{"formula": "monoclinic Ni1 O5 P1 V1", "sg": "C2/c", "xc": "PBE+U", "magnetic moment [Bohr magnetons per atom]": 0.50}
{"formula": "cubic Cl6 Cs1 Nb2 Rb1", "sg": "Fm-3m", "xc": "r2SCAN+rVV10", "magnetic moment [Bohr magnetons per atom]": 0.00}
{"formula": "tetragonal La1 Li8 Si4", "sg": "I4/mmm", "xc": "PBE", "magnetic moment [Bohr magnetons per atom]": 0.00}
{"formula": "orthorhombic lithium tetrathiophosphate", "sg": "Pmc21", "xc": "r²SCAN", "magnetic moment [Bohr magnetons per atom]": 0.00}